crystal  space group  system  functional  result
ordered Ge<sub>0.25</sub>Si<sub>0.75</sub>O<sub>2</sub>  C2/m, No. 12  under biaxial strain of +1% in the (010) plane  rigid-ion Morse (force field)  energy relative to the unstrained cell 2.134 meV/atom; mean in-plane stress, positive in tension 3.850 GPa
α-cristobalite SiO<sub>2</sub>  -  [110] axis strained uniaxially by +1%  Vashishta (force field)  energy relative to the unstrained cell 0.221 meV/atom; uniaxial stress, positive in tension 0.513 GPa
Hf<sub>3</sub>CeSi<sub>4</sub>  Pm, No. 6  [100] axis strained uniaxially by +1%  SevenNet-l3i5 (machine-learned potential)  energy relative to the unstrained cell 1.018 meV/atom; uniaxial stress, positive in tension 1.759 GPa
Bi<sub>5</sub>SbTe<sub>6</sub>  P3m1, No. 156  under biaxial strain of -0.75% in the (0001) plane  PBE+D3(BJ)  energy relative to the unstrained cell 0.838 meV/atom; mean in-plane stress, positive in tension -0.519 GPa
AlGa<sub>2</sub>ScO<sub>6</sub>  R3, No. 146  ε<sub>biax</sub> = -3% in the (0001) plane, all other strains zero  CHGNet 0.3.0 (machine-learned potential)  energy relative to the unstrained cell 30.11 meV/atom; mean in-plane stress, positive in tension -17.03 GPa
ordered Hf<sub>0.5</sub>Zr<sub>0.5</sub>O<sub>2</sub>  P2<sub>1</sub>/m, No. 11  [100]–[010] shear strain: +2.25%  SevenNet-l3i5 (machine-learned potential)  energy relative to the unstrained cell 0.892 meV/atom; shear stress 1.099 GPa
In<sub>3</sub>AsSb<sub>2</sub>  I-4m2, No. 119  under biaxial strain of +0.75% in the (001) plane  DFT (PBEsol)  energy relative to the unstrained cell 0.651 meV/atom; mean in-plane stress, positive in tension 0.425 GPa
WMoCuAl5  P4/mmm  +3% biaxial strain in the (110) plane  SevenNet-l3i5 (machine-learned potential)  energy relative to the unstrained cell 21.13 meV/atom; mean in-plane stress, positive in tension 7.297 GPa
ordered Sn<sub>0.0625</sub>Ge<sub>0.1875</sub>Si<sub>0.75</sub>  Cm, No. 8  under biaxial strain of +0.8% in the (100) plane  PET-MAD-S 1.6 (machine-learned potential)  energy relative to the unstrained cell 1.260 meV/atom; mean in-plane stress, positive in tension 1.185 GPa
beta-WSi<sub>2</sub>  -  under biaxial strain of +2% in the (11-20) plane  r²SCAN+rVV10  energy relative to the unstrained cell 17.61 meV/atom; mean in-plane stress, positive in tension 10.23 GPa
Cs<sub>2</sub>SeBr<sub>6</sub>  Fm-3m, No. 225  ε<sub>biax</sub> = +1% in the (001) plane, all other strains zero  DFT (PBEsol)  energy relative to the unstrained cell 0.537 meV/atom; mean in-plane stress, positive in tension 0.244 GPa
HfZr3O8  I-42m  +0.8% biaxial strain in the (110) plane  DFT (PBE)  energy relative to the unstrained cell 0.885 meV/atom; mean in-plane stress, positive in tension 1.681 GPa